## wurtzite AlN with Zn on 8.33% of the cation sites and Hf on 8.33% of the cation sites, (0001) film at -2% biaxial strain, one quasi-random Al40Zn4Hf4N48 cell
DFT-r2SCAN results
remark: not checked against measurements
longitudinal acoustic velocity along c (open circuit): 9.40 km/s

## (Mg, Hf)-codoped wurtzite AlN (12.5% and 12.5% of cation sites, respectively) with the dopants ordered into continuous columns parallel to c, stress-free, Al36Mg6Hf6N48 cell
r²SCAN+rVV10 results
longitudinal acoustic velocity along c (open circuit): 8.60 km/s

## wurtzite AlN alloyed with Ca and Hf at 8.33% and 8.33% of the cation sites, respectively, (0001) film at -2% biaxial strain, one quasi-random Al40Ca4Hf4N48 cell
DFT (LDA) results
remark: not checked against measurements
longitudinal acoustic velocity along c (open circuit): 9.07 km/s

## wurtzite AlN with Sc on 41.7% of the cation sites, with the dopants filling adjacent basal planes in turn, stress-free, Al28Sc20N48 cell
DFT (LDA) results
longitudinal acoustic velocity along c (open circuit): 8.64 km/s